Relaxed structures from a DFT study of the aqueous cleavage of the Al-O bond of Al(OH)2(H2O)-OSi(OH)3 (a cluster model of a silicate of Al) by oxalic acid; 3 further explicit waters

They can include metastable forms and fragments. Learned potentials proposed many of the starting structures.

An intermediate (1 Al, 2 C, 15 H, 14 O and 1 Si atoms, singlet), relaxed in B3LYP-D4 in a continuum of water:
33
pbc="F F F"
O 0.324 -0.633 -3.691
Si 0.233 0.242 -2.3
O -1.379 0.57 -2.232
O 1.095 1.652 -2.467
O 0.816 -0.524 -1.034
Al 0.636 -0.598 0.749
O 2.251 0.398 1.054
O 0.477 -0.72 2.676
O -0.876 -1.808 0.642
O -1.63 0.559 3.305
C -2.279 1.213 2.435
O -3.359 1.802 2.613
C -1.656 1.278 0.996
O -2.36 1.659 0.051
O -0.428 0.942 0.879
O 2.673 2.484 -0.434
O -2.538 -1.788 -1.375
O 1.764 -2.227 0.891
H 1.188 -0.988 -3.943
H -1.709 1.074 -1.441
H 0.873 2.246 -3.2
H -0.367 -0.219 2.984
H 0.498 -1.589 3.105
H 1.395 -3.038 0.504
H -1.502 -1.826 -0.15
H -1.417 -1.935 1.436
H 2.426 1.229 0.498
H 2.288 3.278 -0.031
H -2.253 -0.97 -1.845
H -2.407 -2.51 -2.009
H 2.448 0.622 1.977
H 2.097 2.28 -1.212
H 2.677 -2.157 0.566

An intermediate (1 Al, 2 C, 15 H, 14 O and 1 Si atoms, singlet), relaxed in B3LYP-D4 in a continuum of water:
33
pbc="F F F"
O 3.742 0.381 -0.044
Si 2.256 -0.147 -0.514
O 2.155 -1.576 0.298
O 2.249 -0.421 -2.152
O 1.089 0.889 -0.201
Al -0.678 0.916 0.115
O -0.653 2.834 0.632
O -2.582 1 0.458
O -1.091 1.53 -1.659
O -0.227 -2.874 0.28
C -1.124 -2.026 0.18
O -0.962 -0.877 -0.357
C -2.558 -2.365 0.719
O -2.807 -3.559 0.96
O -3.352 -1.388 0.871
O -0.448 0.536 2.001
O 1.554 -0.883 2.901
O 0.203 0.497 -3.657
H 4.032 1.252 -0.352
H 1.317 -2.101 0.194
H 2.91 -1.024 -2.525
H -0.17 3.055 1.446
H -2.943 0.053 0.636
H -0.609 1.123 -2.454
H -2.033 1.576 -1.884
H -0.354 3.464 -0.045
H -2.92 1.596 1.144
H 0.34 0.014 2.358
H -1.226 0.261 2.511
H 1.934 -1.223 2.056
H 2.261 -0.361 3.311
H 0.978 0.098 -3.189
H -0.281 -0.252 -4.037

The products' complex (1 Al, 2 C, 15 H, 14 O and 1 Si atoms, singlet), relaxed in B3LYP-D4 in a continuum of water:
33
pbc="F F F"
O -1.596 -1.713 0.504
Si -2.861 -0.733 0.15
O -3.736 -0.73 1.532
O -2.31 0.725 -0.327
O -3.847 -1.316 -1.023
Al 1.413 0.745 0.156
O -0.126 1.452 0.772
O 2.485 2.288 0.707
O -1.12 1.047 -2.781
O 0.696 -0.871 -0.576
C 1.55 -1.668 -1.135
O 1.295 -2.746 -1.655
C 3.005 -1.107 -1.069
O 3.944 -1.723 -1.564
O 3.071 0.021 -0.452
O 1.754 -0.088 1.887
O 1.151 1.574 -1.591
O -0.244 -1.442 2.909
H -0.749 -1.498 0.032
H -4.617 -0.329 1.525
H -1.446 1.054 0.13
H 2.038 3.144 0.813
H 3.337 2.459 0.273
H -1.091 0.192 -3.239
H -1.673 0.891 -1.977
H -0.838 -1.582 2.136
H -0.263 1.424 1.728
H -3.577 -1.22 -1.949
H 2.552 -0.632 1.967
H 1.273 2.535 -1.642
H 0.294 1.364 -2.085
H 0.996 -0.607 2.308
H -0.76 -0.912 3.536

The reactants' complex (1 Al, 2 C, 15 H, 14 O and 1 Si atoms, singlet), relaxed in B3LYP-D4 in a continuum of water:
33
pbc="F F F"
O -1.727 2.476 -0.519
Si -1.382 1.282 0.583
O -0.682 1.972 1.928
O -2.732 0.541 1.091
O -0.266 0.389 -0.108
Al 1.371 -0.284 0.07
O 2.195 1.099 -0.988
O 1.133 -1.433 -1.437
O 0.865 -1.764 1.203
O -4.053 -3.363 -1.192
C -3.46 -2.387 -0.682
O -3.998 -1.324 -0.252
C -1.925 -2.461 -0.566
O -1.445 -2.681 0.579
O -1.266 -2.274 -1.627
O 1.709 0.755 1.707
O 3.205 -0.972 0.229
O 0.645 3.02 -1.843
H -2.412 3.128 -0.312
H -1.208 2.128 2.726
H -3.182 -0.171 0.54
H 1.598 1.848 -1.319
H 0.187 -1.833 -1.518
H -0.036 -2.183 0.949
H 0.843 -1.594 2.158
H 2.774 0.842 -1.724
H 1.769 -2.152 -1.571
H 2.499 1.317 1.748
H 0.932 1.311 1.978
H 3.955 -0.36 0.321
H 3.36 -1.706 0.847
H -0.239 2.935 -1.414
H 0.972 3.896 -1.586

The reactants' complex (1 Al, 2 C, 15 H, 14 O and 1 Si atoms, singlet), relaxed in B3LYP-D4 in a continuum of water:
33
pbc="F F F"
O -1.587 2.601 -0.614
Si -1.396 1.332 0.441
O -0.804 1.951 1.873
O -2.813 0.632 0.795
O -0.263 0.425 -0.203
Al 1.353 -0.272 0.075
O 1.655 0.904 1.611
O 2.26 1.025 -1.033
O 3.164 -0.98 0.364
O -4.025 -3.398 -1.315
C -3.45 -2.393 -0.842
O -4 -1.299 -0.515
C -1.926 -2.465 -0.637
O -1.509 -2.625 0.542
O -1.209 -2.335 -1.668
O 1.173 -1.486 -1.386
O 0.771 -1.694 1.251
O 0.921 3.188 -1.631
H -2.245 3.283 -0.414
H -1.347 1.893 2.673
H -3.216 -0.112 0.247
H 2.177 0.602 2.372
H 1.745 1.867 -1.262
H 3.918 -0.37 0.427
H 3.293 -1.67 1.035
H 0.828 1.337 1.952
H 2.65 0.699 -1.86
H 1.811 -2.212 -1.457
H 0.23 -1.887 -1.5
H 0.688 -1.477 2.193
H -0.116 -2.119 0.964
H -0.003 3.087 -1.301
H 1.273 3.969 -1.177
